Compound  System  Functional  Remark  Result
amorphous In-Ga-Zn oxide (In:Ga:Zn = 1:3:6)  Zn atom (bonded to 3 O; to 4 O without the defect; 2.49 Å from the defect) at an O vacancy holding two H (charge +2; as one H on metal and a hydroxyl; the missing O was bonded to 1 In, 1 Ga and 1 Zn; nearest metals Ga at 2.1 Å, Zn at 2.5 Å, In at 2.7 Å, Zn at 3.3 Å and Ga at 3.5 Å)  r²SCAN  such values missed their lab check; a learned potential made the glass  C_Q(⁶⁷Zn) 47.8 MHz; electric field gradient asymmetry parameter 0.61
low-density a-InGaZnO4 (ρ = 5.53 g/cm³)  Zn atom (bonded to 6 O; 3.95 Å from the defect) at an O vacancy (charge 0; the missing O was bonded to 2 In and 1 Ga; nearest metals Ga at 1.8 Å, In at 1.8 Å, In at 2.7 Å, Ga at 2.9 Å and Zn at 3.3 Å)  HSE06 on r²SCAN geometries  such values missed their lab check; a learned potential made the glass  C_Q(⁶⁷Zn) -29.7 MHz
amorphous In-Ga-Zn oxide (In:Ga:Zn = 1:3:2)  Zn atom (neighbours O at 1.91, 1.96, 1.97 and 2.11 Å; nearest metal Ga at 3.07 Å; 3.98 Å from the defect) at an O vacancy (charge +2; the missing O was bonded to 2 In, 1 Ga and 1 Zn; nearest metals Ga at 2.1 Å, In at 2.3 Å, Zn at 2.5 Å, In at 2.7 Å and Ga at 3.6 Å)  HSE06 on r²SCAN geometries  such values missed their lab check; a learned potential made the glass; includes a lasting rearrangement of the glass  C_Q(⁶⁷Zn) -19.2 MHz; electric field gradient asymmetry parameter 0.57
a-In-Zn-O (cation ratio In:Zn = 1:3)  Zn atom (bonded to 4 O at 1.92 to 2.04 Å), defect-free, quenched sample 3  r²SCAN  such values missed their lab check; a learned potential made the glass  C_Q(⁶⁷Zn) 25.1 MHz; electric field gradient asymmetry parameter 0.57